DFT results

Formula	Space group	Method	Result
SnLa4SeS2	P2/m, monoclinic	r2SCAN+rVV10	lanthanum 5d density of states at the Fermi energy per eV per lanthanum atom 0.54; lanthanum 4f density of states at the Fermi energy per eV per lanthanum atom 0.11; tin 5s density of states at the Fermi energy per eV per tin atom 0.001; tin 5p density of states at the Fermi energy per eV per tin atom 0.23; selenium 4p density of states at the Fermi energy per eV per selenium atom 0.056; sulfur 3p density of states at the Fermi energy per eV per sulfur atom 0.049
scandium vanadium oxide ScVO3	Pnma, orthorhombic	r2SCAN+U	largest sphere-integrated spin magnetic moment 1.51 Bohr magnetons; average spin splitting in the highest 1 eV of occupied states 0.003 eV; average spin splitting in the lowest 1 eV of unoccupied states 0.005 eV; energy of the most stable non-altermagnetic spin configuration with respect to the most stable altermagnetic one 0.3 meV per magnetic atom
GaY4CSb	Cmcm, orthorhombic	r²SCAN	average volume per atom 25.1 Å³ per atom
lithium lanthanum rhodium boride Li2La2Rh4B	I4/mmm, tetragonal	r²SCAN	worst-axis ρ0λ 30.0 ×10⁻¹⁶ Ω m²
CrRh3Ir6 intermetallic	P2_1/m, monoclinic	r²SCAN	average volume per atom 13.9 Å³ per atom
Ba2AgZnSn2 intermetallic	P-6m2, hexagonal	r²SCAN	zinc electric field gradient (Vzz) 8.25 ×10²¹ V/m²; EFG asymmetry (Zn) 0.00; magnitude of the Zn quadrupole coupling constant 24.3 MHz; frequency of the uppermost Zn NQR line 7.30 MHz
manganese iron ruthenium germanide MnFeRuGe	F-43m, cubic	r²SCAN	unscreened Drude plasma frequency ħω_p 3.25 eV; lowest plasmon excitation energy 20.86 eV; percentage of solar radiation absorbed by an opaque slab 45 %; visible light transmittance of a 10 nm film 22 %; interband ε2 averaged over 800–2500 nm 35
C20H18F4N2NiO6	P-1, triclinic	r2SCAN+rVV10	me* 4.80 m₀
calcium yttrium vanadium oxide CaY2VO6	P1, triclinic	r2SCAN+U	effective mass of holes in a direction inclined at 22° to [101] 5.0 m₀; hole effective mass at 8° from the b axis 17 m₀
CdGdSbO	P4/nmm, tetragonal	r²SCAN	m*_DOS (electrons) 1.9 m₀; effective conduction band density of states (300 K) 6.4e+19 per cm³; energy offset of the next same-spin conduction band 0.00 eV; hole effective mass 0.37 m₀; m*_DOS,h 2.7 m₀; effective DOS Nv (T = 300 K) 1.1e+20 per cm³
strontium yttrium platinum silicide SrYPt4Si4	P4mm, tetragonal	r²SCAN	average Bader volume per Sr atom 16.5 Å^3; average Bader volume per Y atom 14.9 Å^3; average Bader volume per Pt atom 24.1 Å^3; average Bader volume per Si atom 12.4 Å^3
Sr3AgAl4 intermetallic	Pmmn, orthorhombic	r²SCAN	unscreened Drude plasma frequency ħω_p 2.70 eV; minimum unscreened plasma energy over polarizations 0.70 eV; lowest plasmon excitation energy 11.23 eV; Q_LSP (−ε′/ε″) at 633 nm 0.09; percentage of solar radiation absorbed by an opaque slab 46 %; visible light transmittance of a 10 nm film 28 %